DFT results

HSE06 on r2SCAN geometries gives an O atom (bonded to 2 In and 1 Ga; 3.98 Å from the defect) at an O vacancy holding two H (charge +2; as one H on metal and a hydroxyl; the missing O was bonded to 2 Ga and 1 Zn; nearest metals Ga at 2.0 Å, Zn at 2.1 Å, Ga at 2.5 Å, Ga at 3.1 Å and In at 3.4 Å) in glassy InGaZnO4 (remark: such values missed their lab check; a learned potential made the glass) a quadrupole coupling C_Q of ¹⁷O of 4.21 MHz.